Task: estimate the DFT (LDA) result for orthorhombic Ag3Cu3Sn2 (Pmm2, No. 25) (+0.75% (100) biaxial strain).
Answer: maximum distance from Cu to its first-shell neighbors 3.102 Å and out-of-plane strain ε_⊥ for the (100) orientation -0.927 %

Q: What does DFT (PBEsol) give for monoclinic Mn2Cu3 (C2/m, No. 12) (+3% (001) biaxial strain)?
A: The maximum distance from Cu to its first-shell neighbors is 2.757 Å and the out-of-plane strain ε_⊥ for the (001) orientation is -3.556 %.

Task: estimate the DFT (LDA) result for orthorhombic RuCuAl4 (Cmmm, No. 65) (+1% (100) biaxial strain).
Answer: maximum distance from Cu to its first-shell neighbors 3.136 Å and out-of-plane strain ε_⊥ for the (100) orientation -0.874 %

Task: estimate the DFT (PBEsol) result for orthorhombic CuInAsCl (I212121, No. 24) (+1% (100) biaxial strain).
Answer: maximum distance from Cu to its first-shell neighbors 2.426 Å and out-of-plane strain ε_⊥ for the (100) orientation -1.273 %

Q: What does DFT (r2SCAN) give for orthorhombic Ag2CuSn (Pmm2, No. 25) (uniaxially strained by -0.5% along [001])?
A: The maximum distance from Cu to its first-shell neighbors is 3.017 Å and the strain averaged over the two transverse directions is 0.193 %.

Q: What does DFT (PBEsol) give for monoclinic Ag9CuIn2Sn4 (Cm, No. 8) (remark: doubtful)?
A: The maximum distance from Cu to its first-shell neighbors is 3.323 Å.

Q: What does DFT (PBEsol) give for Ta4Co7Cu (C2/m) (+1% biaxial strain in the (100) plane)?
A: The maximum distance from Cu to its first-shell neighbors is 2.361 Å and the out-of-plane strain ε_⊥ for the (100) orientation is -0.691 %.

Task: estimate the DFT (PBEsol) result for orthorhombic ScBa2Cu3O7 (Pmmm, No. 47) (at 8 GPa).
Answer: maximum distance from Cu to its first-shell neighbors 1.909 Å and volumetric change -5.326 %

Q: What does DFT (PBEsol) give for orthorhombic Hf2NiCu (Amm2, No. 38) (-1% (001) biaxial strain)?
A: The maximum distance from Cu to its first-shell neighbors is 2.764 Å.

Q: What does DFT (PBEsol) give for Ni3Cu3Sn2 (Amm2) (+3.6% biaxial strain in the (001) plane)?
A: The maximum distance from Cu to its first-shell neighbors is 3.044 Å and the out-of-plane strain ε_⊥ for the (001) orientation is -3.372 %.

Task: estimate the DFT (PBEsol) result for orthorhombic Ag5CuSn2 (Pmm2, No. 25).
Answer: maximum distance from Cu to its first-shell neighbors 2.972 Å

Task: estimate the DFT (PBEsol) result for orthorhombic Ba2LaCu3O7 (Pmmm, No. 47) (+3% (001) biaxial strain).
Answer: maximum distance from Cu to its first-shell neighbors 2.073 Å and out-of-plane strain ε_⊥ for the (001) orientation -2.345 %

Task: estimate the DFT (PBE) result for orthorhombic Fe2CuNi5 (Pmmm, No. 47).
Answer: maximum distance from Cu to its first-shell neighbors 2.562 Å

Q: What does DFT (PBE) give for monoclinic Mn3NiCu2Al6 (P2/m, No. 10) (at 3 GPa)?
A: The maximum distance from Cu to its first-shell neighbors is 2.806 Å and the volumetric change is -2.195 %.

Task: estimate the DFT (PBE) result for AgCuAl (Imm2) (+2% uniaxial strain along [001]).
Answer: maximum distance from Cu to its first-shell neighbors 3.258 Å and strain averaged over the two transverse directions -0.806 %

Q: What does DFT (r2SCAN) give for Ti2CuAl (Cmmm) (at 6 GPa)?
A: The maximum distance from Cu to its first-shell neighbors is 2.847 Å and the volumetric change is -4.221 %.

Task: estimate the DFT (PBE) result for chalcostibite-type CuSbSe2.
Answer: maximum distance from Cu to its first-shell neighbors 2.451 Å

Task: estimate the DFT (PBE) result for monoclinic AuCu5Sn6 (C2/m, No. 12) (+1.5% (010) biaxial strain).
Answer: maximum distance from Cu to its first-shell neighbors 2.832 Å and out-of-plane strain ε_⊥ for the (010) orientation -1.639 %

Task: estimate the DFT (PBE) result for monoclinic CoCu (C2/m, No. 12) (uniaxially strained by -0.8% along [100]).
Answer: maximum distance from Cu to its first-shell neighbors 2.675 Å and strain averaged over the two transverse directions 0.325 %

Task: estimate the DFT (PBEsol) result for orthorhombic NbCoCu (Imma, No. 74) (uniaxially strained by -2.4% along [001]).
Answer: maximum distance from Cu to its first-shell neighbors 2.372 Å and strain averaged over the two transverse directions 0.941 %

Q: What does DFT (PBE) give for orthorhombic NiCuZn2 (Pmmm, No. 47)?
A: The maximum distance from Cu to its first-shell neighbors is 2.717 Å.

Task: estimate the DFT (PBE) result for orthorhombic CoNi2Cu3 (Pmmm, No. 47) (uniaxially strained by -3% along [010]).
Answer: maximum distance from Cu to its first-shell neighbors 2.652 Å and strain averaged over the two transverse directions 1.295 %

Q: What does DFT (LDA) give for monoclinic AgCu2Sn (Pm, No. 6) (uniaxially strained by -1.6% along [010])?
A: The maximum distance from Cu to its first-shell neighbors is 3.144 Å and the strain averaged over the two transverse directions is 0.732 %.

Task: estimate the DFT (PBEsol) result for triclinic CuMnO2 (P-1, No. 2) (-1.2% (100) biaxial strain).
Answer: maximum distance from Cu to its first-shell neighbors 1.814 Å and out-of-plane strain ε_⊥ for the (100) orientation 1.271 %

Task: estimate the DFT (PBEsol) result for monoclinic Cs3Cu8Se6 (C2/m, No. 12) (+0.5% (001) biaxial strain).
Answer: maximum distance from Cu to its first-shell neighbors 3.015 Å and out-of-plane strain ε_⊥ for the (001) orientation -0.275 %

Task: estimate the DFT (PBEsol) result for monoclinic CuCo2InO4 (C2/m, No. 12) (-1% (001) biaxial strain).
Answer: maximum distance from Cu to its first-shell neighbors 2.016 Å and out-of-plane strain ε_⊥ for the (001) orientation 0.936 %

Task: estimate the DFT (PBEsol) result for triclinic CuFePt2F12 (P-1, No. 2) (uniaxially strained by -1.5% along [100]).
Answer: maximum distance from Cu to its first-shell neighbors 2.036 Å and strain averaged over the two transverse directions 0.263 %

Task: estimate the DFT (PBEsol) result for Ag3Cu2NiSn2 (Amm2) (-2.25% biaxial strain in the (010) plane).
Answer: maximum distance from Cu to its first-shell neighbors 3.217 Å and out-of-plane strain ε_⊥ for the (010) orientation 3.387 %

Q: What does DFT (PBEsol) give for monoclinic CuCrHfSe4 (P2/m, No. 10) (uniaxially strained by -2% along [001])?
A: The maximum distance from Cu to its first-shell neighbors is 2.626 Å and the strain averaged over the two transverse directions is 0.549 %.

Q: What does DFT (PBE) give for Au2Cu2In3Sn (Pmm2) (-0.5% biaxial strain in the (001) plane)?
A: The maximum distance from Cu to its first-shell neighbors is 2.875 Å and the out-of-plane strain ε_⊥ for the (001) orientation is 0.465 %.

Task: estimate the DFT (r2SCAN) result for CsCuBr3 (C2221) (-1% biaxial strain in the (010) plane).
Answer: maximum distance from Cu to its first-shell neighbors 2.523 Å and out-of-plane strain ε_⊥ for the (010) orientation 0.501 %

Q: What does PBE+D3(BJ) give for monoclinic CuInCl4 (P2/m, No. 10) (at 2 GPa)?
A: The maximum distance from Cu to its first-shell neighbors is 2.525 Å and the volumetric change is -7.378 %.